{"compound": "magnesium silver gallium sulfide (Mg2AgGaS4)", "space_group": "I-42m", "system": "(100) facet, 14.2 Å film", "method": "DFT (LDA)", "VBM depth below vacuum [eV]": 6.23}
{"compound": "Ca2CdSbBi", "space_group": "Cmc21", "system": "(100) surface, 4.7 Å film", "method": "DFT-HSE06", "VBM depth below vacuum [eV]": 4.64}